[r²SCAN with HSE06 band edges] ZrAg on diamond(001) (remark: this method failed its lab check): electron barrier = 3.99 eV, hole barrier = 1.31 eV
[r²SCAN with HSE06 band edges] α-FeSi2/Si (100) interface, with segregated B (remark: this method failed its lab check): electron barrier = 0.74 eV, hole barrier = 0.38 eV
[r²SCAN+rVV10 with HSE06 band edges] Mo (100) [Im-3m]/HfZrO4 (001) [P2_1] [ferroelectric hafnia (100)] stack (remark: this method failed a lab check: a barrier's change between two metals on one substrate): electron barrier = 1.67 eV, hole barrier = 4.05 eV
[r²SCAN with HSE06 band edges] AuGa2/α-Ga2O3 (0001) interface (remark: this method failed its lab check): electron barrier = 0.90 eV, hole barrier = 3.72 eV
[r²SCAN with HSE06 band edges] Ta5Sb4/AlP (110) interface (remark: this method failed its lab check): electron barrier = 0.83 eV, hole barrier = 1.43 eV
[r²SCAN+rVV10 with HSE06 band edges] Nb3Pt (110) [Pm-3n]/YCrO3 (100) [Pnma] stack (remark: this method failed a lab check: a barrier's change between two metals on one substrate): electron barrier = 2.26 eV, hole barrier = 2.18 eV
[r²SCAN+rVV10 with HSE06 band edges] PdAs2 (110) [Pa-3]/ZrO2 (110) [Fm-3m] stack (remark: this method failed a lab check: a barrier's change between two metals on one substrate): electron barrier = 1.35 eV, hole barrier = 3.65 eV
[r²SCAN with HSE06 band edges] YSi/ZnTe (001) interface (remark: this method failed a lab check: a barrier's change between two contacts on one III–V crystal; this method failed a lab check: a barrier's change between two nitrides or other such compounds on Si or Ge): electron barrier = 0.67 eV, hole barrier = 1.29 eV
[r²SCAN+rVV10 with HSE06 band edges] Im-3m Mo(110) on C2/c Li3TaO4(001) (remark: this method failed a lab check: a barrier's change between two metals on one substrate): electron barrier = 1.72 eV, hole barrier = 4.44 eV
[r²SCAN+rVV10 with HSE06 band edges] TaRu (101) [P4/mmm]/KMgF3 (100) [Pm-3m] stack (remark: this method failed a lab check: a barrier's change between two metals on one substrate): electron barrier = 3.51 eV, hole barrier = 6.29 eV
[r²SCAN+rVV10 with HSE06 band edges] Fe (100) [Im-3m]/InGaN2 (100) [Pmc2_1] [wurtzite (11-20)] stack (remark: this method failed a lab check: a barrier's change between two metals on one substrate): electron barrier = -0.26 eV, hole barrier = 1.85 eV
[r²SCAN with HSE06 band edges] Ru/N-terminated diamond (100) interface (remark: this method failed its lab check): electron barrier = 2.83 eV, hole barrier = 2.47 eV
[r²SCAN with HSE06 band edges] CrB on GaN(000-1) (remark: this method failed its lab check): electron barrier = 0.54 eV, hole barrier = 2.61 eV
[r²SCAN with HSE06 band edges] YRh/ZnO (10-10) interface (remark: this method failed its lab check): electron barrier = -0.32 eV, hole barrier = 2.82 eV
[r²SCAN with HSE06 band edges] Zr5Te4/diamond (100) interface (remark: this method failed its lab check): electron barrier = 3.90 eV, hole barrier = 1.39 eV
[r²SCAN+rVV10 with HSE06 band edges] P-3m1 Ti2O(0001) on P63mc CdSe(0001)A (remark: this method failed a lab check: a barrier's change between two metals on one substrate): electron barrier = -0.42 eV, hole barrier = 1.87 eV